DFT results

At the MS1 level, hexagonal Pt2Si3 (No. 194) (biaxial ε∥ = +3%, (10-10) plane) shows a density of electronic states g(E) within roughly 0.2 eV on either side of the Fermi level of 0.290 states/eV per atom, an E(ε) − E(0) of 23.27 meV/atom and an average in-plane normal stress (+ tensile, − compressive) of 7.818 GPa.
According to PBEsol, orthorhombic RhIrMoCo (No. 47) has a density of electronic states g(E) within roughly 0.2 eV on either side of the Fermi level of 1.005 states/eV per atom, an average electron speed at the Fermi level of 3.156 10⁵ m/s, a Voigt–Reuss–Hill shear modulus of 174.9 GPa, a VRH-averaged elastic modulus E of 443.4 GPa, a polycrystalline Poisson's ratio ν (Hill average) of 0.268 and a polycrystalline P-wave velocity of 6.230 km/s.
According to PBEsol, cubic CrCs2Br6 (No. 225) has a density of electronic states g(E) within roughly 0.2 eV on either side of the Fermi level of 1.174 states/eV per atom, a spin polarization around the Fermi energy of 67.59 % and a maximum site-projected spin moment of 2.195 μB.
According to MN15-L, La4O3 (I4/mmm) has a density of electronic states g(E) within roughly 0.2 eV on either side of the Fermi level of 0.624 states/eV per atom.
At the r²SCAN level, orthorhombic Y3Ge7 (No. 65) shows a density of electronic states g(E) within roughly 0.2 eV on either side of the Fermi level of 0.362 states/eV per atom.
At the r2SCAN-L level, tetragonal Ni3Rh5 (No. 119) (in the Co5Ni3 lattice) shows a density of electronic states g(E) within roughly 0.2 eV on either side of the Fermi level of 1.568 states/eV per atom.
According to HSE06, Fe2Co5Ni (I4/mmm) has a density of electronic states g(E) within roughly 0.2 eV on either side of the Fermi level of 0.307 states/eV per atom, a spin polarization around the Fermi energy of -30.71 % and a maximum site-projected spin moment of 3.318 μB.
At the TASK level, orthorhombic Sn2Mg2CsAs3 (No. 47) shows a density of electronic states g(E) within roughly 0.2 eV on either side of the Fermi level of 0.138 states/eV per atom.
According to r2SCAN+SOC, AuSi4P2 (C2/m) has a density of electronic states g(E) within roughly 0.2 eV on either side of the Fermi level of 0.256 states/eV per atom.
At the LAK level, monoclinic ordered AgNbSe0.5S2.5 (No. 8) shows a density of electronic states g(E) within roughly 0.2 eV on either side of the Fermi level of 0.024 states/eV per atom.
At the TM level, TaRu4Au (F-43m) (on the lattice of TaFe4Au) shows a density of electronic states g(E) within roughly 0.2 eV on either side of the Fermi level of 1.016 states/eV per atom.
According to rev-vdW-DF2, orthorhombic Mo5TaTi (No. 42) has a density of electronic states g(E) within roughly 0.2 eV on either side of the Fermi level of 0.801 states/eV per atom.